Calculated properties

[HSE06] beta-Si3N4 (space group P63/m), Au on Si's site, charge -2, spin 1/2, about C1 symmetry, nucleus: N with 3 Si at 1.72 to 1.75 Å, 4.65 Å from the atom with the most spin: ¹⁴N Fermi contact hyperfine constant = 5.19 MHz, nitrogen-14 anisotropic hyperfine parameter (A∥ − a)/2 = 1.16 MHz, ¹⁴N nuclear quadrupole coupling constant = -2.28 MHz, EFG asymmetry parameter η = 0.17, spin density integrated over the atom's Voronoi cell = 0.021 electrons, integrated s spin density inside the atomic PAW sphere = 0.002 electrons